Computed values

According to r²SCAN, Ti6FeP2 [P-62m] has a states at the Fermi level of 0.66 per eV per atom.
At the r²SCAN level, NbRuAu [Cmcm, No. 63] shows a quadrupole coupling size (Ru) of 51.4 MHz and a highest NQR line (Ru) of 14.7 MHz.